Compound & System & Functional & Remark & ⟨ε$_{∞}$⟩ \\
\hline
t-ZrO$_{2}$ (P42/nmc) & relaxed lattice, no epitaxial constraint & r2SCAN+rVV10 & not checked against measurements & 5.11 \\
tetragonal (P42/nmc) phase of Hf$_{0.5}$Zr$_{0.5}$O$_{2}$ doped with Sb on 12.5% of cation sites, with 3.12% of the O sites vacant for charge compensation & fully relaxed, single Hf$_{14}$Zr$_{14}$Sb$_{4}$O$_{62}$ SQS & HSE06 & not checked against measurements; the tetragonal cell is distorted, and is tetragonal only on average & 4.73 \\
P21/c Hf$_{0.5}$Zr$_{0.5}$O$_{2}$ co-doped with 6.25% V on the cation sublattice and 3.12% N on the anion sublattice & fully relaxed, single Hf$_{15}$Zr$_{15}$V$_{2}$O$_{62}$N$_{2}$ SQS & LDA & not checked against measurements & 5.38 \\
P21/c Hf$_{0.5}$Zr$_{0.5}$O$_{2}$ co-doped with 6.25% Gd on the cation sublattice and 3.12% F on the anion sublattice & fully relaxed, single Hf$_{15}$Zr$_{15}$Gd$_{2}$O$_{62}$F$_{2}$ SQS & r2SCAN & not checked against measurements & 4.60 \\